First-principles data

Calculations on ScMoB4 (space group Pbam) with r2SCAN yield a mass per unit volume of 5.17 g cm⁻³, a formation energy with respect to competing phases of 120 meV per atom and a cohesive energy of 6.38 eV per atom.
With r2SCAN, we obtain for Sr4TaO6 (space group I4/mcm) a mass per unit volume of 6.00 g cm⁻³, a formation energy with respect to competing phases of 93 meV per atom, a cohesive energy of 5.92 eV per atom and a Fermi-level density of states of 0.12 per eV per atom.
Calculations on BaTe2O4F2·H2O (space group C2/c) with r²SCAN+rVV10 yield a mass per unit volume of 4.90 g cm⁻³, a formation energy with respect to competing phases of 35 meV per atom and a cohesive energy of 4.17 eV per atom.
With r²SCAN+rVV10, we obtain for NdSi3O (space group P-3m1) a mass per unit volume of 4.17 g cm⁻³ and a formation energy with respect to competing phases of 52 meV per atom.
Calculations on Ag3Cd3Ga11Te20 (space group P1) with r²SCAN+rVV10 yield a mass per unit volume of 5.72 g cm⁻³, a formation energy with respect to competing phases of 37 meV per atom and a cohesive energy of 2.98 eV per atom.
With HSE06+D3, we obtain for NdSmO3 (space group R-3) a mass per unit volume of 7.21 g cm⁻³ and a formation energy with respect to competing phases of 50 meV per atom.
Calculations on nickel perchlorate (space group Pa-3) with r²SCAN+U yield a mass per unit volume of 3.39 g cm⁻³ and a formation energy with respect to competing phases of 50 meV per atom.
Calculations on B22P3S4 (space group P-3m1) with r2SCAN yield a mass per unit volume of 2.52 g cm⁻³, a formation energy with respect to competing phases of 90 meV per atom and a cohesive energy of 5.73 eV per atom.
With r²SCAN+rVV10, we obtain for ZnInAlS4 (space group Imma) a mass per unit volume of 4.07 g cm⁻³, a formation energy with respect to competing phases of 26 meV per atom and a cohesive energy of 3.91 eV per atom.
Calculations on Pb2Bi2O7 (space group Cc) with r2SCAN yield a mass per unit volume of 9.05 g cm⁻³, a formation energy with respect to competing phases of 64 meV per atom and a cohesive energy of 3.80 eV per atom.
Calculations on VRuRh5Ir (space group Immm) with r2SCAN yield a mass per unit volume of 13.07 g cm⁻³, a formation energy with respect to competing phases of 40 meV per atom, a cohesive energy of 5.86 eV per atom and a Fermi-level density of states of 0.89 per eV per atom.
With rev-vdW-DF2, we obtain for alpha-carbon tetrafluoride (space group C2/c) a mass per unit volume of 2.15 g cm⁻³ and a formation energy with respect to competing phases of -1079 meV per atom.
With r2SCAN, we obtain for alpha-PbO2-type tin dioxide a mass per unit volume of 7.03 g cm⁻³, a formation energy with respect to competing phases of 17 meV per atom and a cohesive energy of 4.83 eV per atom. Measurements on SnO2 (P42/mnm) find a cohesive energy of 4.7714 eV per atom (atomisation enthalpy at 298 K). Measurements on SnO2 (cassiterite, P42/mnm) find a density of 7 g/cm³ (synthetic).
With r2SCAN, we obtain for HoAl3 (space group R-3m) a mass per unit volume of 5.42 g cm⁻³, a formation energy with respect to competing phases of -21 meV per atom and a Fermi-level density of states of 0.27 per eV per atom. In experiments on HoAl3 (hexagonal), the density is 5.372 g/cm³ (X-ray density).
Calculations on BeAl2C2 (space group P-4m2) with r2SCAN yield a mass per unit volume of 2.82 g cm⁻³, a formation energy with respect to competing phases of 131 meV per atom and a cohesive energy of 5.36 eV per atom.
With r2SCAN, we obtain for CaCdSnP2 (space group R-3m) a mass per unit volume of 4.69 g cm⁻³ and a cohesive energy of 3.28 eV per atom.
Calculations on Ta3Ru2 (space group P4/nmm) with r2SCAN yield a mass per unit volume of 15.39 g cm⁻³, a formation energy with respect to competing phases of 30 meV per atom, a cohesive energy of 7.64 eV per atom and a Fermi-level density of states of 0.74 per eV per atom.
With r²SCAN+rVV10, we obtain for Ti6ZnAl2 (space group I4/mmm) (ISPIN = 1) a mass per unit volume of 4.63 g cm⁻³, a cohesive energy of 4.53 eV per atom and a Fermi-level density of states of 1.076 per eV per atom.
With r²SCAN+rVV10, we obtain for Hg2ZrTe2 (space group R3m) a mass per unit volume of 8.51 g cm⁻³, a formation energy with respect to competing phases of 40 meV per atom, a cohesive energy of 3.09 eV per atom and a Fermi-level density of states of 0.37 per eV per atom.
With r2SCAN, we obtain for BeSiP2 (space group Pca21) a mass per unit volume of 2.46 g cm⁻³, a formation energy with respect to competing phases of -148 meV per atom and a cohesive energy of 4.26 eV per atom.
Calculations on LaSmO2Te (space group P3m1) with HSE06 yield a mass per unit volume of 6.99 g cm⁻³ and a formation energy with respect to competing phases of 107 meV per atom.
Calculations on ordered Mg0.7Cd0.3Se0.2S0.8 (space group P3m1) with r2SCAN yield a mass per unit volume of 3.17 g cm⁻³, a formation energy with respect to competing phases of 30 meV per atom and a cohesive energy of 3.57 eV per atom.
Calculations on titanium monoantimonide (space group P63/mmc) with r2SCAN yield a mass per unit volume of 6.45 g cm⁻³, a formation energy with respect to competing phases of 57 meV per atom, a cohesive energy of 4.12 eV per atom and a Fermi-level density of states of 0.49 per eV per atom.
Calculations on Sc2ZnC2 (space group I4/mmm) with r2SCAN yield a mass per unit volume of 4.32 g cm⁻³, a formation energy with respect to competing phases of 124 meV per atom, a cohesive energy of 5.35 eV per atom and a Fermi-level density of states of 0.35 per eV per atom.